First-principles data

According to ωB97M-V//PBE0-D3(BJ), the gas-phase reaction Sn(C5Me5)2 → Sn(C5Me5) + C5Me5 (remark: not checked against measurements) has a Gibbs free energy of reaction at 700 K and 1 bar of 95 kJ/mol.
According to ωB97M-V//PBE0-D3(BJ), the gas-phase reaction Mo(PF3)6 → Mo(PF3)5 + PF3 (remark: this method missed its lab check) has a Gibbs free energy of reaction at 700 K and 1 bar of 28 kJ/mol.
At the ωB97M-V//PBE0-D3(BJ) level, the gas-phase reaction [Ga(OMe)]2 → 2 Ga(OMe) (remark: not checked against measurements) shows a Gibbs free energy of reaction at 700 K and 1 bar of -1 kJ/mol.
At the ωB97M-V//PBE0-D3(BJ) level, the gas-phase reaction [Sr(Me-amd)2]2 → 2 Sr(Me-amd)2 (Me-amd: N,N'-dimethylacetamidinato) (remark: not checked against measurements) shows a Gibbs free energy of reaction at 700 K and 1 bar of 64 kJ/mol.
At the ωB97M-V//PBE0-D3(BJ) level, the gas-phase reaction NiCl2(NH3) → NiCl2 + NH3 (remark: this method missed its lab check) shows a Gibbs free energy of reaction at 700 K and 1 bar of 37 kJ/mol.